Simulation summary

[DFT-HSE06] YScTe2Se2 (space group P21/c): calculated least direct gap = 1.07 eV
[DFT-r2SCAN] Fe2RuBe2Si3(112) (space group P4/mmm), without spin polarization: work function = 4.72 eV
[r2SCAN+rVV10] In2BrCl2 (space group P4/mmm): plasma frequency along a = 3.00 eV, plasma frequency along b = 3.00 eV, plasma frequency along c = 3.30 eV, highest plasma frequency of any direction = 3.30 eV
[r2SCAN+D4] pyrophyllite dehydroxylate (Al2Si4O11): lattice thermal conductivity in its best direction at 300 K by the Boltzmann equation in r2SCAN = 12.63 W/(m K)
[DFT-r2SCAN] V3PtN (space group Pm-3m): shear modulus = 145 GPa, Young's modulus = 359 GPa
[DFT-r2SCAN] VH2 (space group I4/mmm): density = 4.40 g/cm³, energy above competing phases = -92 meV/atom, states at Fermi level = 0.41 per eV per atom; vs experimental value: VH2 (Fm-3m): density = 4.51 g/cm³
[DFT-r2SCAN] Ti2TaN3 (space group Immm): formation energy = -1.66 eV per atom
[r2SCAN+rVV10] AgMgBe2AlTe5 (space group P1): volume = 27.4 Å³ per atom